When an O atom (bonded to 3 In and 1 Zn; 2.66 Å from the defect) at an O vacancy (charge +2; the missing O was bonded to 2 In and 2 Zn; nearest metals Zn at 2.1 Å, In at 2.4 Å, In at 2.5 Å, Zn at 2.5 Å and In at 3.2 Å) in amorphous 3:1:2 indium-gallium-zinc oxide is calculated with DFT-r2SCAN (remark: not checked against measurements; a learned potential made the glass; without the cell's charged background, about 0.2 eV higher per unit of positive charge; with the core hole its sign may differ), the ΔE_B(O 1s, initial state) with respect to the pristine-film O average is 0.51 eV and the initial-state O 1s core-level shift (CLS) from the same atom's binding energy in the pristine structure is 0.56 eV. When an O atom (bonded to 1 In and 3 Zn; to 1 In and 4 Zn without the defect; 3.10 Å from the defect) at an O vacancy (charge +2; the missing O was bonded to 3 In and 1 Zn; nearest metals Zn at 1.7 Å, In at 2.6 Å, In at 2.7 Å, In at 2.8 Å and Zn at 3.2 Å) in amorphous In-Zn mixed oxide with a molar In-to-Zn ratio of 1:3 is calculated with HSE06 on r2SCAN geometries (remark: such values missed their lab check; a learned potential made the glass; includes a lasting rearrangement of the glass), the ¹⁷O C_Q is 1.26 MHz. When the [ZrF(OH)2(H2O)4]⁺ cation in water (pentagonal bipyramidal, singlet) is calculated with ωB97M-V/SMD//B3LYP-D4 with no outer waters, the bond order between zirconium and fluorine from Wiberg analysis is 0.68, the WBI(Zr–OH) is 0.85, the lowest Zr–OH2 Wiberg bond index is 0.28 and the maximum zirconium–water bond order (Wiberg) is 0.34. We ran HSE06 (partly with r2SCAN force constants) + T-matrix and Boltzmann transport on the point defect As_O in bixbyite indium(III) oxide (Ia-3) (charge +1, As relaxed off the site, no free-carrier scattering) (remark: the same calculation in r2SCAN missed its lab check on dopants that give free carriers; the defect's scattering is probably a little low) and found that its κ_L at 300 K with 1 × 10¹⁷ defects/cm³ is 12.7 W m⁻¹ K⁻¹, its phonon thermal conductivity at 300 K and a defect density of 1 × 10¹⁸ cm⁻³ is 12.7 W m⁻¹ K⁻¹, its k_L (300 K, defect conc. 1e19 cm⁻³) is 12.2 W m⁻¹ K⁻¹ and its phononic thermal conductivity at 300 K with 1 × 10²⁰ defects per cubic centimeter is 9.48 W m⁻¹ K⁻¹. We ran DFT-HSE06 on interstitial H near the interface of SiO2 with the polar 4H-SiC faces, (0001) and (000-1) (1.6 Å into the amorphous SiO2 from interface 1, the Si face, (0001), of 4H-SiC against SiO2, bonded to 1 O at charge +1, bonded to 1 Si at charge -1) (remark: one site in one model; its depth differs with its charge) and found that its total spin moment in charge state -1 is 0.00 μB, its nearest-neighbor distance of the H atom, to Si, charge state -1 is 1.491 Å and its IAO partial charge on H (charge state -1) is -0.27 e. When Ge-doped rocksalt Al0.75Sc0.25N with Ge on 6.25% of cation sites and charge-compensating cation vacancies on 2.08% (stress-free, one quasi-random Al32Sc12Ge3N48 cell) is calculated with DFT (LDA) (remark: not checked against measurements), the a is 4.145 Å. When one Sr atom on free-standing monolayer h-BN with a four-atom hole (one N and its three neighbours) whose 6 rim atoms are replaced by O (where it lands) is calculated with r2SCAN+rVV10, the Bader charge on the Sr atom is 0.81 e, the Hirshfeld moment on Sr is 0.00 μB, the total magnetic moment is 0 μB, the closest Sr–O distance is 2.56 Å and the closest Sr–B distance is 2.98 Å. We ran HSE06 on r2SCAN geometries on a Zn atom (neighbours O at 1.89, 1.93, 1.94 and 2.02 Å; nearest metal Ga at 2.95 Å; 3.18 Å from the defect) at an O vacancy (charge +1; the missing O was bonded to 2 Ga and 1 Zn; nearest metals Ga at 1.4 Å, Ga at 1.7 Å, Zn at 2.6 Å, Zn at 3.1 Å and Zn at 3.2 Å) in amorphous Ga-Zn mixed oxide with a molar Ga-to-Zn ratio of 1:5 (remark: a learned potential made the glass; the structure isn't a minimum in HSE06; this form is never the stable one in HSE06) and found that its s-like net spin within the atom's PAW radius is -0.001 electrons, its on-site p spin magnetisation within the PAW radius is -0.001 electrons and its d-orbital spin population in the atom's PAW sphere is 0.000 electrons.